First-principles data

Crystal, Case, Functional, Mean bond length from Mg to the ligand's carboxyl O [Å], Mean bond length from Mg to water [Å], Number of hydrogen bonds donated to the outer waters, Number of hydrogen bonds accepted from the outer waters
aqueous-phase [Mg(C4H4O6)(H2O)5], "octahedral, singlet, ligand bound by 1 carboxyl O, protonated at alcohol O ×2; ligand, in any protonation state: L-tartrate", B3LYP-D4/C-PCM with 12 explicit outer waters, 2.079, 2.096, 6, 9